First-principles data

formula & symmetry & case & theory & remark & result \\
\hline
Cd$_3$B$_2$Sn$_3$C$_2$ & P$\bar{6}$m2, no. 187 & (0001) biaxial strain, ε = +0.8% & PBE & - & E(ε) − E(0) 1.185 meV/atom; average of the two in-plane principal stresses (tension taken as positive) 1.319 GPa \\
Ge$_5$Si$_9$ & R3m, no. 160 & uniaxially strained by -0.75% along [0001] & PBE & - & calculated smallest direct gap 0.791 eV \\
AlGaO$_3$ & Pm$\bar{3}$m, no. 221 & - & WC & - & mean atomic volume 9.7 Å³/atom \\
FeMoGe & Pnma, no. 62 & - & PBE & - & maximum spin magnetic moment on a single atom 0.000 Bohr magnetons \\
ordered Sc$_{0.5}$In$_{0.5}$N & I4$_1$/amd, no. 141 & P = 5 GPa & PBEsol & - & mean atomic volume 11.6 Å³/atom \\
WTeO6 & P4mm & - & vdW-DF-cx & doubtful: it includes the strain energy of another functional's geometry & ΔE$_f$ -1.47 eV atom⁻¹ \\
VNbCN & P3m1 & - & PBEsol & - & lowest Γ-point phonon frequency excluding acoustic modes (imaginary reported as negative) 198.2 1/cm \\
HfPbLa$_2$O$_6$ & R$\bar{3}$, no. 148 & P = 3 GPa & SevenNet-l3i5+D3(BJ) (machine-learned potential) & - & mean atomic volume 15.8 Å³/atom \\